Simulation summary

barium zirconium oxide (space group Pm-3m), cubic perovskite, uniaxial tensile stress along [111], all other stress components zero
functional: r2SCAN meta-GGA
remark: not checked against measurements; in r2SCAN an instability sets in before the peak
engineering strain corresponding to the ideal tensile strength: 52.5 %

hydroxyl-terminated hexagonal La<sub>2</sub>O<sub>3</sub>(0001) with a surface OH density of 10.0 nm⁻², F atom (bonded to La of the surface; accepting 3 H bonds from O) of reacted XeF2 (split into Xe (with no bond to the surface) and 2 × F (on La)), 0.83 nm⁻² coverage
functional: r2SCAN ΔSCF on r2SCAN+rVV10 geometries
remark: not checked against measurements; one of several forms of this termination; the surface is metastable, as it has a lower form; other products may be lower; a little less sure, as it converged slowly
chemical shift ΔE<sub>b</sub> of the fluorine 1s binding energy relative to fluorine bonded to xenon in XeF<sub>2</sub> vapour: -4.78 eV
electronic relaxation part of the fluorine 1s XPS shift, referenced to F attached to Xe in XeF<sub>2</sub> vapour: -0.99 eV

reaction 1/2 [Cu(Me-amd)]2(g) + Al(CH3)3(g) → Cu(s) + Al(Me-amd)(CH3)2(g) + CH3(g), Me-amd: N,N'-dimethylacetamidinate
functional: optB88-vdW//rev-vdW-DF2
remark: this method missed its lab check, putting depositions too far uphill
ΔE<sub>elec</sub> of reaction: -0.23 eV
free energy change of the reaction at 200 °C, 1 bar of each gas: -0.68 eV
free energy change of the reaction at 300 °C, 1 bar of each gas: -0.76 eV
free energy change of the reaction at 400 °C, 1 bar of each gas: -0.84 eV

As at a Σ17(530)[001] STGB of bcc Mo, substitutional at the most compressed Mo site, one solute per 0.87 nm²
functional: r2SCAN meta-GGA
remark: this method missed its lab check
energy change on moving the solute from a substitutional site in bulk Mo to the segregation site: -0.85 eV

neutral aqueous hydrolysis of Si(OSiH<sub>3</sub>)F<sub>2</sub>–OSiH<sub>3</sub> (a cluster mimicking SiO<sub>2</sub>) at the Si–O bond, 4 additional explicit water molecules, pure water, associative mechanism
functional: LC-ωPBE-D3(BJ)/SMD//B3LYP-D4
remark: this method missed its lab check
ΔG‡ at 25 °C (maximum rise in G from the reactants or any prior minimum): 50.2 kJ/mol
log10 of the per-bond transition state theory rate in s⁻¹ at 25 °C in pure H2O: 4.0

elementary step HCOOH* → HCOO* + H* on CO-covered Ir(111) with 3.9 preadsorbed CO per nm², in-plane cell area 1.03 nm²
functional: RPBE//rev-vdW-DF2
E<sub>TS</sub> − E(separately adsorbed products): 0.76 eV
change in apparent activation energy relative to the clean surface, both measured from the gas phase: 0.37 eV

ordered Hf<sub>0.5</sub>Zr<sub>0.5</sub>O<sub>2</sub> (space group Pc), Y<sub>Hf</sub>-H<sub>i</sub> pair, polar orthorhombic phase, Hf and Zr in alternate (001) planes, charge +1, spin 1/2, about C1 symmetry, nucleus: O with 2 Zr at 2.08 to 2.15 Å, 1 Hf at 2.17 Å and 1 Y at 3.06 Å, 2.74 Å from the atom with the most spin
functional: r2SCAN on HSE06 geometries
quadrupolar coupling constant χ of oxygen-17: 0.75 MHz
spin-up minus spin-down electron count in the atom's Voronoi cell: 0.060 electrons

adsorbate-free 4H-SiC(11-20) surface, surface C atom (bonded to 3 Si, and to Si of the adsorbate; 0.1 Å above the adsorbate-free surface's top heavy atom) beside reacted SiCl4 (split into Cl3Si (on C and Si) and Cl (on Si)), 0.93 nm⁻² coverage
functional: r2SCAN ΔSCF on r2SCAN+rVV10 geometries
remark: its lab check passed, but had no case like this; other products may be lower
C 1s core ionization energy (relative to the vacuum level of the surface with no adsorbate, calibrated using one experimental peak): 289.01 eV
ΔBE(C 1s) vs. the substrate peak: 1.20 eV
C 1s CLS in the initial-state approximation, relative to the substrate peak: 1.12 eV
final-state contribution to the C 1s core-level shift relative to the substrate peak: 0.08 eV

rutile titanium(IV) oxide, point defect Ni<sub>Ti</sub>, charge 0, atom: Ti with 6 O at 1.93 to 2.00 Å, 3.5 Å from the defect
functional: r2SCAN ΔSCF
remark: such values missed their lab check, which had only other elements; metastable, as the same atoms form a lower defect; the ground state's spin is unsure
Ti 2p BE shift vs. pristine crystal: -0.04 eV
initial-state term of ΔE<sub>B</sub>(Ti 2p) (defective minus perfect crystal): -0.03 eV
core-hole screening component of the titanium 2p XPS chemical shift vs. the defect-free crystal: -0.01 eV

a single Fe adatom on Mg(0001)
functional: r2SCAN+rVV10
remark: this method missed its lab check on metal adatoms
adsorption energy relative to the free atom (negative = bound): -2.179 eV

the first intermediate in the aqueous cleavage of the Si-O bond of SiF3-OSn(OH)3 (a cluster model of a silicate of Sn) by F⁻, 3 further explicit waters, etchant at 1 mol/L, associative path; at this point: adduct
functional: B3LYP-D4/C-PCM
length of the Si–O bond to the leaving group: 1.617 angstrom

a-InGaZnO (In:Ga:Zn = 1:3:2), O atom (neighbours Zn at 1.98 Å (which has 5 O), In at 2.05 Å (5 O), In at 2.14 Å (6 O), In at 2.21 Å (6 O)), defect-free, melt-quenched sample 6
functional: r2SCAN ΔSCF
remark: not checked against measurements; a learned potential made the glass
O 1s core-level shift (CLS) from the mean O binding energy in the pristine film: -0.19 eV

In substituting for Ni in amorphous Ni<sub>60</sub>Nb<sub>40</sub>, avg. over sites
functional: PBEsol on r2SCAN geometries
remark: not checked against measurements; a learned potential made the glass; only 2 sites gave a value
formation energy of the substitutional atom, bulk In and Ni references: 1.22 eV

a-Ga-Zn-O (cation ratio Ga:Zn = 1:1), Zn atom (bonded to 3 O; to 4 O without the defect; 1.88 Å from the defect) at an O vacancy (charge 0; the missing O was bonded to 1 Ga and 3 Zn; nearest metals Zn at 1.5 Å, Zn at 1.6 Å, Zn at 1.9 Å, Ga at 1.9 Å and Zn at 3.7 Å)
functional: HSE06 on r2SCAN geometries
remark: such values missed their lab check; a learned potential made the glass
⁶⁷Zn C_Q: -23.6 MHz

amorphous In-Ga oxide (In:Ga = 1:5), Ga atom (bonded to 4 O; 3.93 Å from the defect) at an O vacancy holding one H (charge +1; as H on metal; the missing O was bonded to 3 Ga; nearest metals Ga at 2.0 Å, Ga at 2.1 Å, Ga at 2.2 Å, In at 3.5 Å and In at 3.7 Å)
functional: r2SCAN meta-GGA
remark: such values missed their lab check; a learned potential made the glass
⁷¹Ga quadrupole coupling constant (C_Q): 15.0 MHz
electric-field-gradient (EFG) asymmetry η: 0.78

dissociation of adsorbed Si<sub>3</sub>H<sub>8</sub> into adsorbed SiH<sub>3</sub>SiHSiH<sub>3</sub> and H on the I-covered, Si-terminated Mo<sub>3</sub>Si(110) surface (5.9 I nm⁻²), in-plane cell area 1.35 nm²
functional: harmonic transition-state theory on r2SCAN+rVV10//rev-vdW-DF2
remark: the same calculation in rev-vdW-DF2 missed its lab check on clean surfaces' barriers; the layer rearranges into a higher form than its reference, and a lower one may exist
decadic logarithm of the reactive sticking coefficient at 300 °C in the absence of blocking by the layer: -12.3

gaseous pyrazine
functional: G0W0@ωB97X-D3(BJ)//ωB97X-D3(BJ)
ionization energy of occupied level 1, counted from the highest, degenerate levels grouped: 9.9 eV
ionization energy of occupied level 2, counted from the highest, degenerate levels grouped: 10.1 eV
ionization energy of occupied level 3, counted from the highest, degenerate levels grouped: 11.7 eV
ionization energy of occupied level 4, counted from the highest, degenerate levels grouped: 11.8 eV
ionization energy of occupied level 5, counted from the highest, degenerate levels grouped: 14.0 eV
ionization energy of occupied level 6, counted from the highest, degenerate levels grouped: 14.6 eV

titanium diboride (space group P6/mmm), point defect N<sub>i</sub>, alternative low-energy site, N coordinated by 2 B, 1.10 Å from the nearest ideal B position
functional: r2SCAN meta-GGA
remark: rough, from a coarse k-mesh
V<sub>rel</sub>: 10.1 Å^3

amorphous In-Ga oxide (In:Ga = 1:2), Ga atom (bonded to 4 O; 3.55 Å from the defect) at an O vacancy (charge +2; the missing O was bonded to 2 In and 1 Ga; nearest metals Ga at 2.2 Å, In at 2.5 Å, Ga at 2.5 Å, In at 2.9 Å and In at 3.5 Å)
functional: HSE06 on r2SCAN geometries
remark: such values missed their lab check; a learned potential made the glass
⁷¹Ga quadrupole coupling constant (C_Q): 19.2 MHz

diantimony tritelluride, tellurium recoil atom, tetradymite structure, site with 6 Sb neighbours, 140 atoms, T = 0 K, r2SCAN+rVV10 lattice, knock-on along [0.09 0.91 -1 -0.23] at 41° to the closest bond direction, path passing 0.9 Å from the Te atom 4.3 Å ahead, one run, E<sub>PKA</sub> = 17.2 eV
functional: PBEsol on r2SCAN geometries
remark: not checked against measurements
stored energy E<sub>stored</sub> of the displacement damage after structural relaxation: 3.19 eV

α-cristobalite SiO2(101) with 4.9 single silanols per nm², band of the skeletal bend at CH bonded to two C (mixed with the C-C stretch of CH bonded to two C; skeletal bend at C bonded to two C and Si; the higher in wavenumber of 2 such; one mode per cell) at the reacting site after the step O-H* + SiPh(OMe)3 → O-SiPh(OMe)2* + MeOH, 1.6 nm² cell
functional: rev-vdW-DF2
remark: not checked against measurements; the product may have lower forms
absolute IR intensity A per cell (E-field perpendicular to the surface): 0.6 km/mol

clean (-111) surface of monoclinic HfO<sub>2</sub>, one impact of a neutral 35 eV Ar atom, normal impact, aimed 0.1 Å from the top Hf atom, perpendicular distances of the path 1.69 Å to O level with the top and 0.10 Å to Hf 0.9 Å below the top, slab temperature 0 K, depth zero at the host's highest atom, positive into the slab, negative above
functional: r2SCAN molecular dynamics
remark: the total energy wasn't well conserved; one trajectory, not a mean
rise in potential energy 560.4 fs into the simulation: 5.82 eV

CH on the Sc/Si-terminated ScSi(010) surface (c < a < b setting)
functional: RPBE//rev-vdW-DF2
remark: the same calculation in rev-vdW-DF2 missed its lab check
formation energy relative to CH<sub>4</sub>(g) and H<sub>2</sub>(g): 1.67 eV

a-InGaZnO (In:Ga:Zn = 2:1:3), O atom (bonded to 1 In, 1 Ga and 2 Zn; 2.85 Å from the defect) at an O vacancy holding one H (charge +1; as H on metal; the missing O was bonded to 2 In and 1 Ga; nearest metals In at 2.1 Å, In at 2.3 Å, Ga at 2.7 Å, Zn at 3.0 Å and Ga at 3.2 Å)
functional: r2SCAN meta-GGA
remark: such values missed their lab check; a learned potential made the glass; includes a lasting rearrangement of the glass; the sign means little, as η is near 1
¹⁷O QCC (C_Q): 2.06 MHz
electric-field-gradient (EFG) asymmetry η: 0.95

unmodified AlN (10-10) surface, ordered monolayer of the thiol C11H25NS (R-SH → RS* + H*, R = 11-aminoundecyl, H* on a surface anion), 2.59 molecules/nm², 2 per cell
functional: r2SCAN+rVV10 on rev-vdW-DF2 geometries
remark: this kind of calculation missed its lab check; such changes were mostly too negative
ΔΦ (vacuum level shift, no band bending): -1.42 eV

fluorinated wurtzite-phase ZnO(10-10) carrying 11.9 F/nm², surface Zn atom (bonded to 2 F and O, and to F of the adsorbate; 1.2 Å below the adsorbate-free surface's top heavy atom; one of 2 alike) beside reacted ClF3 (split into ClF2 (on O and Zn) and F (on Zn)), 0.75 nm⁻² coverage
functional: r2SCAN ΔSCF on r2SCAN+rVV10 geometries
remark: its lab check passed, but had no case like this; the surface is metastable, as it has a lower form; other products may be lower
ΔBE(Zn 2p3/2) vs. the substrate peak: 0.69 eV
Zn 2p3/2 CLS in the initial-state approximation, relative to the substrate peak: -0.13 eV
final-state contribution to the Zn 2p3/2 core-level shift relative to the substrate peak: 0.82 eV

perovskite KTaO3, (110) film at -2% biaxial strain, space group Cmmm
functional: G0W0@PBEsol on r2SCAN+rVV10 geometries
remark: not checked against measurements
calculated energy band gap: 3.81 eV

amorphous Al2O3 on amorphous SiO2, Al atom (bonded to 1 H at 1.56 Å and 3 O at 1.72 to 1.83 Å; bonded to the added H; 0.5 Å into the amorphous SiO2 from the interface) at interstitial H (charge -1; 1.4 Å into the amorphous SiO2 from the interface) in a stack
functional: HSE06 ΔSCF
remark: atoms' shifts narrowly missed their lab check; one small model of the interface; the frozen core made Al's shifts 12% off in test molecules; includes this model's interface dipole; not converged with the cell's size
aluminum 2p binding energy minus its average over the interior of the amorphous Al<sub>2</sub>O<sub>3</sub> lacking the defect: -1.39 eV

c-elemental silicon, Pt<sub>Si</sub>-Li<sub>i</sub> pair, charge -1, spin 1, about Cs symmetry, nucleus: Si with 4 Si at 2.35 to 2.37 Å, 3.7 Å from the atom with the most spin, mean of 2 alike
functional: r2SCAN on HSE06 geometries
remark: the ground state is unsure; sensitive to the k-mesh
spin-up minus spin-down electron count in the atom's Voronoi cell: 0.041 electrons

Br loss from TiBr<sub>4</sub>* to give TiBr<sub>3</sub>* and Br* on the Al-terminated (110) facet of Al<sub>3</sub>Ti already carrying 17.1 Al adatoms per nm², in-plane cell area 1.4 nm²
functional: rev-vdW-DF2
remark: DFT didn't follow the whole path
r(Ti···Br) of the scissile bond in the transition structure: 2.43 angstrom
magnitude of the imaginary frequency at the transition state in the rigid-slab approximation: 26 cm-1
Q<sub>ads</sub>^TS (Bader, net): -0.61 e
change in forward activation energy on including zero-point energy: -0.01 eV

SiHCl<sub>3</sub>* → SiHCl<sub>2</sub>* + Cl* on CsCl-type RuSi(110), Ru/Si termination, 6.2 CO per nm² precoverage, in-plane cell area 0.97 nm²
functional: harmonic transition-state theory on optB88-vdW//rev-vdW-DF2
remark: the same calculation in rev-vdW-DF2 missed its lab check on clean surfaces' barriers; DFT didn't follow the whole path
log10 of the forward rate coefficient in s⁻¹ at 200 °C: -3.6
log10 of the forward rate coefficient in s⁻¹ at 300 °C: -1.1
log10 of the forward rate coefficient in s⁻¹ at 400 °C: 0.8
decadic logarithm of the reactive sticking coefficient at 300 °C in the absence of blocking by the layer: -11.8

the gas-phase ligand exchange Mo(CH3)F5 + Al(CH3)3 → Mo(CH3)2F4 + Al(CH3)2F
functional: ωB97X-D3(BJ)
molar reaction entropy Δ<sub>r</sub>S at T = 298 K and p = 1 bar: 7.1 J/(mol K)
ZPE contribution to the enthalpy of reaction: 2.6 kJ/mol